PBEsol predicts that the (11-20) surface plane of rhombohedral Sr2SbBr [R-3m, rhombohedral] (4.7 Å film) has a surface energy γ of 0.5 J m-2.
SG4 predicts that the (010) surface plane of monoclinic Y3LaS6 [P21/m, monoclinic] (4.0 Å film) (remark: doubtful: it includes the strain energy of another functional's geometry) has a surface energy γ of 0.5 J m-2.
HSE12s gives the (010) surface plane of monoclinic ZnCa3Sr [Cm, monoclinic] (6.2 Å film) (remark: doubtful: it includes the strain energy of another functional's geometry) a surface energy γ of 0.5 J m-2.
MACE-MPA-0 (machine-learned potential) gives the (110) surface plane of tetragonal ScCaSe2 [P4/mmm, tetragonal] (11.2 Å film) a surface energy γ of 0.3 J m-2.
r2SCAN+rVV10+SOC predicts that the (010) surface plane of monoclinic Zn4HgS3Te2 [Cm, monoclinic] (8.1 Å film) (remark: doubtful: it includes the strain energy of another functional's geometry) has a surface energy γ of 0.4 J m-2.
HSE06 predicts that the (100) surface plane of orthorhombic InAg3 [Pmmn, orthorhombic] (9.4 Å film) (remark: doubtful: it includes the strain energy of another functional's geometry) has a surface energy γ of 0.7 J m-2.
TPSS gives the (100) surface plane of orthorhombic Al2InN3 [Imm2, orthorhombic] (9.6 Å film) (remark: doubtful: it includes the strain energy of another functional's geometry) a surface energy γ of 1.9 J m-2.
WC gives the (11-20) surface plane of rhombohedral HgCaI2 [R-3m, rhombohedral] (15.4 Å film) a surface energy γ of 0.3 J m-2.
r2SCAN+SOC predicts that the (001) surface plane of orthorhombic WTa2 [Cmcm, orthorhombic] (9.2 Å film) (remark: doubtful: it includes the strain energy of another functional's geometry) has a surface energy γ of 2.9 J m-2.
r2SCAN predicts that the (100) surface of In2GaAl2Sb5 [I-4m2] (4.5 Å film) has a surface energy γ of 0.5 J m-2.
PET-MAD-S 1.6 (machine-learned potential) predicts that the (11-20) surface plane of trigonal AlCu3 [P3m1, trigonal] (5.3 Å film) has a surface energy γ of 1.5 J m-2.
EAM (force field) gives the (010) surface of PtPd5 [C2/m] (12.4 Å film) a surface energy γ of 1.8 J m-2.
PBEsol predicts that the (101) surface of Ti2Ge [I4/mcm] (3.9 Å film) has a surface energy γ of 2.0 J m-2.
WC gives the (100) surface plane of tetragonal AlAuCa [P4/nmm, tetragonal] (19.3 Å film) (remark: doubtful: it includes the strain energy of another functional's geometry) a surface energy γ of 1.0 J m-2.
rigid-ion Morse (force field) predicts that the (010) surface plane of monoclinic monocalcium aluminate [P21/m, monoclinic] (9.4 Å film) has a surface energy γ of 1.6 J m-2.
SevenNet-0 (machine-learned potential) predicts that the (001) surface plane of orthorhombic AuYSi [Pnma, orthorhombic] (7.7 Å film) has a surface energy γ of 1.2 J m-2.